Computed values

[DFT (PBE)] NaLaSn2O6 (space group Fm-3m, no. 225) (remark: doubtful): hole effective mass (harmonic mean over directions) = 1.241 m_0
[DFT (PBEsol)] GeZrO3 (space group Amm2, no. 38), at the lattice parameters of GeSnO3: hole effective mass (harmonic mean over directions) = 0.743 m_0
[DFT (r2SCAN)] LuNbO4 (space group P-4m2): hole effective mass (harmonic mean over directions) = 1.487 m_0
[PBE+D3] SnZnO2 (space group P4mm, no. 99): hole effective mass (harmonic mean over directions) = 1.061 m_0
[revPBE+D3(BJ)] Ga2TeSe (space group P-6m2, no. 187), under uniaxial strain of -3% in the [1-100] direction: hole effective mass (harmonic mean over directions) = 0.126 m_0, total energy per atom referenced to zero strain = 5.943 meV/atom, axial stress under uniaxial loading (tensile positive) = -2.308 GPa
[PBE+D3] InGa2AlO6 (space group R3, no. 146), biaxially strained by -4.5% in the (0001) plane: hole effective mass (harmonic mean over directions) = 1.963 m_0
[DFT (r2SCAN)] Mg2Cd3ZnTe6 (space group C222, no. 21), under uniaxial strain of +1% in the [100] direction: hole effective mass (harmonic mean over directions) = 0.349 m_0, total energy per atom referenced to zero strain = 0.265 meV/atom, axial stress under uniaxial loading (tensile positive) = 0.279 GPa
[PBEsol+D3] strontianite (strontium carbonate), at the lattice parameters of CaCO3: hole effective mass (harmonic mean over directions) = 2.101 m_0
[DFT (PBEsol)] K2SbNbO6 (space group Pmm2, no. 25), ε_biax = -3% in the (100) plane, all other strains zero (remark: doubtful): hole effective mass (harmonic mean over directions) = 1.121 m_0, total energy per atom referenced to zero strain = 32.41 meV/atom
[GFN1-xTB (tight binding)] ZrGeSi4N8 (space group Pm, no. 6) (remark: doubtful): hole effective mass (harmonic mean over directions) = 2.267 m_0
[GLLB-SC] TaNbO5 (space group Cm, no. 8), biaxially strained by -1.5% in the (001) plane: hole effective mass (harmonic mean over directions) = 1.573 m_0
[DFT (r2SCAN)] Cd3Sc2SiO8 (space group Cm), on the lattice of Cd3Ga2SiO8: hole effective mass (harmonic mean over directions) = 1.346 m_0
[DFT (PBE)] LuGaAl2O6 (space group R3) (remark: doubtful): hole effective mass (harmonic mean over directions) = 3.284 m_0
[rSCAN] hafnium titanate (HfTiO4) (space group Pmmm, no. 47): hole effective mass (harmonic mean over directions) = 2.142 m_0
[DFT-LDA] GeSi11 (space group P3m1, no. 156): hole effective mass (harmonic mean over directions) = 0.217 m_0
[GFN1-xTB (tight binding)] γ-copper iodide: hole effective mass (harmonic mean over directions) = 0.826 m_0 [observed: hole mass 1.4 m_e (from emission band temperature shift, exciton-electron collision emission)]